Computed values

Y8CoRhPd6Sb8 in F-43m; r2SCAN+rVV10; crystallographic density Dx: 7.42 g/cm3; energy relative to competing phases: 43 meV/atom; cohesive energy per atom: 5.09 eV per atom; DOS at EF: 0.26 per eV per atom
YPSe3 in P212121; r2SCAN+rVV10; crystallographic density Dx: 4.81 g/cm3; energy relative to competing phases: 55 meV/atom; cohesive energy per atom: 4.30 eV per atom
BaMn3Se4 in P3121; r2SCAN (remark: the magnetic order is undecided); maximum local magnetic moment: 4.27 Bohr magnetons; volume magnetization μ0M: 0.09 T; E(lowest non-FM order) − E(FM): -113 meV per magnetic atom
Y3Ni6N in P21/m; r2SCAN; volume per atom: 14.6 Å3/atom
ZrRuF8 in C2/m; r2SCAN+rVV10; maximum local magnetic moment: 1.06 Bohr magnetons; volume magnetization μ0M: 0.00 T; E(lowest non-FM order) − E(FM): -1 meV per magnetic atom
WAl2As4 in P1; r2SCAN+rVV10; ΔHf: -0.28 eV per atom
InAl(BO3)2 in R32; evGW0; calculated band-gap energy: 6.86 eV
Rb10MnGa9O20(OH)4 in P1; r2SCAN+rVV10; net magnetization: 0.00 μB per atom
rock-salt lithium chloride; evGW0 from r2SCAN; Eg^dir (evGW₀): 9.96 eV; vs measured: band gap = 9.4 eV (NaCl structure)
B44C3 in P1; r2SCAN; ΔHf: 0.01 eV per atom
Al2RuO5 in C2/c; r2SCAN; maximum local magnetic moment: 0.94 Bohr magnetons; volume magnetization μ0M: 0.00 T; E(lowest non-FM order) − E(FM): -216 meV per magnetic atom
Ag3SbO3 in P-31m; r2SCAN+rVV10; net magnetization: 0.00 μB per atom
NiInGaO4 in C2/c; r2SCAN+U; net magnetization: 0.00 μB per atom
CaAgSe2 in R-3m; r2SCAN; volume per atom: 25.8 Å3/atom
VMoS4F in C2/m; r2SCAN+rVV10 (remark: the magnetic order is undecided); net magnetization: 0.16 μB per atom
VGe in P213, (100) surface; r2SCAN; surface energy σ: 1.68 J/m2
ZrPt3 in R-3m; r2SCAN; ΔHf: -1.11 eV per atom; vs measured: ZrPt3 (P63/mmc): formation enthalpy = -1.43 eV/atom (298 K)
BaIr5B3 in Fmmm; r2SCAN; ΔHf: -0.38 eV per atom
Ni3Ga2Ge in Pmma; r2SCAN; ΔHf: -0.36 eV per atom
V3(BO3)2 in Pnnm, double counting: following, bands: r2scan, kelvin: 600; r2SCAN+DMFT at 600 K; percentage of magnetic-ion-derived states at the poorer edge of the DMFT gap Eg, reported as 0 if Eg is zero or set by a wide band: 71 %
Cu2RhTiO6 in Pnnm; r2SCAN; ΔHf: -1.54 eV per atom
Li3LaGa2 in C2/m; r2SCAN; elastic shear modulus: 16 GPa; tensile modulus: 42 GPa
HgMoSe2 in P-6m2; r2SCAN+rVV10; calculated band-gap energy: 0.36 eV
SrMnGeO5 in C2/c; r2SCAN+U; maximum local magnetic moment: 2.50 Bohr magnetons; volume magnetization μ0M: 0.00 T; E(lowest non-FM order) − E(FM): -23 meV per magnetic atom